Simulation summary

## Cs4PbO3 [P21], (001) surface, ending in Cs over 2 Cs
r2SCAN+rVV10 results
remark: The ionisation energy lies outside the usual range, so it may be wrong
surface formation energy: 0.24 J/m^2

## Ga2V3O8 [Cmce], (010) surface, ending in O over V
r2SCAN meta-GGA results
surface formation energy: 1.25 J/m^2

## Ba4RhO6(10-11) [R-3c, No. 167], terminated by a half-occupied layer of Rh, with 2 O beneath
r2SCAN meta-GGA results
surface formation energy: 1.00 J/m^2

## Sc7Pd2Se2(100) [Imm2, No. 44], Sc7Pd2Se2-terminated, with Sc7Pd2Se2 beneath
r2SCAN meta-GGA results
surface formation energy: 1.35 J/m^2

## Nb2S9(01-1) [P-1, No. 2], terminated by 3 S, with S beneath
r2SCAN+rVV10 results
surface formation energy: 0.14 J/m^2

## Mg2Rh5GeB2(110) [P4/mbm, No. 127], terminated by a half-occupied layer of Ge, with MgRh2 beneath
r2SCAN meta-GGA results
surface formation energy: 1.77 J/m^2

## BaCu9Ge4(001) [I4/mcm, No. 140], terminated by a half-occupied layer of Ba, with 2 Cu beneath
r2SCAN meta-GGA results
surface formation energy: 1.02 J/m^2

## Li3LaAs2(0001) [P-3m1, No. 164], terminated by a half-occupied layer of Li, with Li and As beneath
r2SCAN meta-GGA results
surface formation energy: 0.59 J/m^2

## C2H6K3O8P [P-1], (010) surface, ending in half a plane of K over H
r2SCAN+rVV10 results
surface formation energy: 0.39 J/m^2

## MgTaN2 [I41/amd], (101) surface, ending in MgN over TaN
r2SCAN meta-GGA results
surface formation energy: 1.98 J/m^2

## ScInF6(01-12) [R-3, No. 148], terminated by a half-occupied layer of F, with 2 F and ScIn beneath
r2SCAN meta-GGA results
surface formation energy: 0.72 J/m^2

## SmCoIn5(112) [P4/mmm, No. 123], terminated by 2 In, with SmCoIn beneath
r2SCAN meta-GGA results
surface formation energy: 0.91 J/m^2